W6Cu7 (R-3m), +2% uniaxial strain along [1-100] by r²SCAN => lattice parameter along the a axis 4.857 Å, lattice parameter c 25.80 Å, density ρ 14.87 g/cm³, mean nearest-neighbor separation 2.477 Å, shortest W nearest-neighbour distance 2.428 Å, longest W bond length in the first coordination shell 3.084 Å